Formula & Space group & Case & Method & Remark & Result \\
\hline
NaRa2O6Br & Fm-3m & -1.5% biaxial strain in the (001) plane & optB88-vdW & - & E_strain 3.578 meV per atom; mean in-plane normal stress in the tension-positive convention -2.430 GPa \\
MgCdPbZnSe4 & I-4 & +1% uniaxial strain along [110] & DFT (r2SCAN) & - & E_strain 0.095 meV per atom; uniaxial stress (tension positive) 0.105 GPa \\
NiAs-type AlAs & - & -2.4% biaxial strain in the (0001) plane & r2SCAN-L & doubtful & E_strain 9.472 meV per atom \\
BaCu2S2 & I41/amd & -2% biaxial strain in the (001) plane & DFT (r2SCAN) & - & E_strain 4.507 meV per atom; mean in-plane normal stress in the tension-positive convention -1.508 GPa \\
LuAgSSe & R-3m & -3% biaxial strain in the (11-20) plane & PET-MAD-S 1.6 (machine-learned potential) & - & E_strain 7.378 meV per atom; mean in-plane normal stress in the tension-positive convention -1.718 GPa \\
BSi2As & I-42d & +0.75% biaxial strain in the (001) plane & DFT-PBEsol & - & E_strain 1.118 meV per atom; mean in-plane normal stress in the tension-positive convention 1.594 GPa \\
tetragonal SrTiO3 & - & +2% uniaxial strain along [100] & DFT-PBEsol & - & E_strain 3.833 meV per atom; uniaxial stress (tension positive) 5.250 GPa \\
CuPN2 & I-42d & -3.6% uniaxial strain along [001] & DFT (r2SCAN) & - & E_strain 8.211 meV per atom; uniaxial stress (tension positive) -7.301 GPa \\
YScIn2N4 & P2/m & -1.2% biaxial strain in the (001) plane & DFT (r2SCAN) & - & E_strain 5.124 meV per atom; mean in-plane normal stress in the tension-positive convention -5.148 GPa \\
hexagonal diamond Si & P63/mmc & +1.5% biaxial strain in the (0001) plane & DFT (LDA) & - & E_strain 6.220 meV per atom; mean in-plane normal stress in the tension-positive convention 3.319 GPa \\
SnPbGe2Si8 & P1 & +1.2% biaxial strain in the (010) plane & DFT (r2SCAN) & - & E_strain 3.407 meV per atom; mean in-plane normal stress in the tension-positive convention 1.955 GPa \\
GeSb2Te4 & R3m & +3% uniaxial strain along [11-20] & r2SCAN+rVV10 & - & E_strain 5.072 meV per atom; uniaxial stress (tension positive) 1.692 GPa \\
PtCoO2 & R-3m & +2.25% shear strain between [0001] and [11-20] & CHGNet 0.3.0 (machine-learned potential) & - & E_strain 0.582 meV per atom; tangential stress 0.794 GPa \\
wurtzite CdSe & - & +2% biaxial strain in the (10-10) plane & PET-OMat-S (machine-learned potential) & - & E_strain 4.892 meV per atom; mean in-plane normal stress in the tension-positive convention 1.278 GPa \\
Ga2AlP2As & Imm2 & +3% biaxial strain in the (010) plane & DFT (r2SCAN) & - & E_strain 20.55 meV per atom; mean in-plane normal stress in the tension-positive convention 5.078 GPa \\
alpha-Sn & Fd-3m & +4.5% biaxial strain in the (001) plane, other dimensions held & GFN1-xTB (tight binding) & - & E_strain 50.53 meV per atom; mean in-plane normal stress in the tension-positive convention 4.758 GPa \\
Sc4PdNi2Cu & R-3m & +1% biaxial strain in the (10-10) plane & MACE-MPA-0 (machine-learned potential) & - & E_strain 1.620 meV per atom; mean in-plane normal stress in the tension-positive convention 1.520 GPa \\
BeO & I4/m & +4.5% biaxial strain in the (001) plane, other dimensions held & Tersoff (force field) & - & E_strain 39.21 meV per atom; mean in-plane normal stress in the tension-positive convention 13.67 GPa \\
HfSiO4 & I41/amd & +1.5% uniaxial strain along [001] & DFT (r2SCAN) & - & E_strain 2.945 meV per atom; uniaxial stress (tension positive) 5.760 GPa \\
Cd3Hg2S5 & R3m & -3% uniaxial strain along [0001], other dimensions held & SevenNet-l3i5+D3(BJ) (machine-learned potential) & - & E_strain 5.935 meV per atom; uniaxial stress (tension positive) -2.472 GPa \\
CsCuS & Cmcm & +2.4% uniaxial strain along [010] & DFT-PBEsol & - & E_strain 1.405 meV per atom; uniaxial stress (tension positive) 0.571 GPa \\
Ge2Sn3 & R3m & +4.5% biaxial strain in the (0001) plane, other dimensions held & hybrid DFT (HSE06) & - & E_strain 43.54 meV per atom; mean in-plane normal stress in the tension-positive convention 4.540 GPa \\
MgCN2 & R-3m & +1% uniaxial strain along [0001] & PET-MAD-S 1.6 (machine-learned potential) & - & E_strain 1.073 meV per atom; uniaxial stress (tension positive) 3.263 GPa \\
zinc-blende MgTe & - & +2% uniaxial strain along [001] & DFT-PBEsol & - & E_strain 0.841 meV per atom; uniaxial stress (tension positive) 0.424 GPa \\